DFT results

We ran r2SCAN meta-GGA on SnTaS2 (P63/mmc) and found that its bulk modulus B is 79 GPa. We ran r2SCAN meta-GGA on tetragonal Ba3SnRuO7 (I4mm, tetragonal) and found that its bulk modulus B is 128 GPa.